Si dangling bond (backed by two O and one Si) with added O near the interface of SiO2 on Si(110), 1.4 Å into the amorphous SiO2 from interface 1
functional: DFT-HSE06
remark: one site in one model; the site was built around H, so may be tight; a lower structure may be missing; the passivant also bonds to other atoms; not checked against measurements
passivation energy relative to O2 molecules (negative if exothermic) with the Fermi level at Si midgap: -4.66 eV
passivation reaction energy (negative if exothermic) from H2O, releasing H2 (Fermi level at mid-gap of Si): -2.05 eV

Si dangling bond (backed by two Ge and one O) with added O near the interface of HfO2/SiO2 on Si0.75Ge0.25(001) strained to Si, 0.4 Å into the Si0.75Ge0.25 from interface 4, the lower (001) face of Si0.75Ge0.25 against SiO2
functional: DFT-HSE06
remark: one site in one model; the site was built around H, so may be tight; a lower structure may be missing; the passivant also bonds to other atoms; includes a wider rearrangement of the stack; not checked against measurements
energy of reaction for passivation, with the atomic chemical potential fixed by O2 molecules and E_F at the centre of the Si0.75Ge0.25 band gap (negative if energy is released): -3.77 eV
passivation reaction energy (negative if exothermic) from H2O, releasing H2 (Fermi level at mid-gap of Si0.75Ge0.25): -1.16 eV

an N vacancy with added O near the interface of pseudomorphic Al0.25Ga0.75N on GaN(0001), 1.6 Å into the GaN from interface 1, the Ga face, (0001), of GaN against Al0.25Ga0.75N
functional: DFT-HSE06
remark: one site in one model; not checked against measurements
energy of reaction for passivation, with the atomic chemical potential fixed by O2 molecules and E_F at the centre of the GaN band gap (negative if energy is released): -5.14 eV
passivation reaction energy (negative if exothermic) from H2O, releasing H2 (Fermi level at mid-gap of GaN): -2.53 eV

Si dangling bond (backed by three O) with added O near the interface of SiO2 on the polar faces of 4H-SiC, 4.6 Å into the amorphous SiO2 from interface 1, the Si face, (0001), of 4H-SiC against SiO2
functional: HISS
remark: one site in one model; the site was built around H, so may be tight; a lower structure may be missing; the passivant also bonds to other atoms; not checked against measurements
ΔE_pass (molecular O2 reference, E_F at 4H-SiC midgap, negative if exothermic): -2.79 eV
passivation reaction energy (negative if exothermic) from H2O, releasing H2 (Fermi level at mid-gap of 4H-SiC): -0.03 eV

regular Si-Si bond with added O near the interface of Si4O5N2 on Si(001), 1.0 Å into the Si from interface 1
functional: DFT-r2SCAN
remark: one site in one model; not checked against measurements
passivation energy relative to O2 molecules (negative if exothermic) with the Fermi level at Si midgap: -4.74 eV
passivation reaction energy (negative if exothermic) from H2O, releasing H2 (Fermi level at mid-gap of Si): -2.25 eV

complex of O with a Si dangling bond (three Si neighbors) in the vicinity of the Si(001)/HfO2 interface, 0.6 Å into the Si from interface 1, the upper (001) face of Si against HfO2
functional: HISS
remark: one site in one model; the site was built around H, so may be tight; a lower structure may be missing; the passivant also bonds to other atoms; not checked against measurements
passivation energy relative to O2 molecules (negative if exothermic) with the Fermi level at Si midgap: -3.43 eV
passivation reaction energy (negative if exothermic) from H2O, releasing H2 (Fermi level at mid-gap of Si): -0.67 eV